{"formula": "La2Ni3PdAs4", "sg": "C222", "xc": "MS-PBEl", "remark": "doubtful: it includes the strain energy of another functional's geometry", "mixing energy relative to LaNi2As2 and LaPd2As2 in the I4/mmm structure [meV per atom]": 14.68}